Calculated properties

At the DFT-PBEsol level, the (11$\bar{2}$0) surface plane of CdGa$_4$As$_4$S in R3m (4.0 Å thick layer) shows an ionization potential (IP) of 5.34 eV.
According to DFT-PBEsol, Ga$_4$AlP$_5$ in R3m has a lattice constant a of 3.850 Å, a length of lattice vector c of 47.13 Å, a mass density of 3.795 g/cm³, a mean nearest-neighbour distance of 2.355 Å and a separation of the closest pair of atoms of 2.353 Å.
Measurements on CdO (Fm-3m) find a mean surface energy of 0.5 J/m² (rough surface enthalpy from heat of dissolution of powder, heat of solution calorimetry). At the LAK level, the (110) surface plane of rock-salt cadmium(II) oxide (10.1 Å thick layer) (remark: doubtful: it includes the strain energy of another functional's geometry) shows a surface energy σ of 1.42 J/m^2.
At the DFT-r2SCAN level, V$_\text{O}^{0}$ (site 2 of 2) in BaSr$_2$Ti$_3$O$_9$ in P$\bar{3}$m1 (30 atoms per supercell, pure elements as reference) shows a defect formation energy of 5.78 eV.